Calculated properties

Within DFT (r2SCAN), a (10-11) slab of CaIr<sub>2</sub>P<sub>2</sub> in P3<sub>2</sub>21 (terminated by P over Ir, from the bulk band edges) is found to have an ionisation energy of 4.68 eV. The (010) surface of BiCuO2 in C2/m (ending in BiCuO2 over BiCuO2, from the bulk band edges) was studied in DFT (r2SCAN), where its ionisation energy equals 4.72 eV. Within hybrid DFT (HSE06), a (10-17) slab of Ba<sub>6</sub>Nb<sub>4</sub>O<sub>18</sub>Sn in R-3m (terminated by BaO over O, BaO, BaO and Ba, from the bulk band edges) is found to have an ionisation energy of 5.30 eV. Within r2SCAN+rVV10, a (20-1) slab of Te<sub>4</sub>Zr<sub>3</sub> in C2/m (terminated by Te over Te and Zr) is found to have a surface relaxation Δz of the outer Te atoms (relative to the slab center, outward positive) of -0.01 Å. A (01-1) slab of Fe<sub>2</sub>Rb<sub>4</sub>S<sub>5</sub> in P-1 (terminated by Rb over 2 Rb, from the bulk band edges) was studied in hybrid DFT (HSE06), where its E<sub>vac</sub> − E<sub>CBM</sub> equals 1.67 eV. Within r2SCAN with HSE06 band edges, substitutional holmium on the zinc site in 15R-zinc sulfide (site 3a at 0 0 0.4, in the growth that favours it most) is found to have a midgap formation energy of 1.07 eV. Mg on Ga's site in CuAu-ordered InGaP2 in P-4m2 (in the growth that favours it most) was studied in r2SCAN with HSE06 band edges, where its ΔE<sub>f</sub>(q = 0) with the Fermi energy at the VBM equals 1.04 eV and its ΔE<sub>f</sub>(q = -1) with the Fermi energy at the VBM equals 1.08 eV. Interstitial H in Mg2GeSe4 in Pnma was studied in r2SCAN with HSE06 band edges, where its ZPL energy for hole capture by the -1 charge state equals 1.50 eV, its reorganisation energy λ for hole capture by a centre of charge -1 equals 0.52 eV, its mean phonon energy of the q → q + 1 hole-capture transition with q = -1 equals 43 meV, its lower bound on the electron–phonon coupling strength (Huang–Rhys S) for hole capture at defect charge -1 equals 12.0, its classical barrier for nonradiative hole capture in charge state -1 equals 0.45 eV and its luminescence band maximum for radiative capture of a hole by the defect with charge -1 equals 0.97 eV.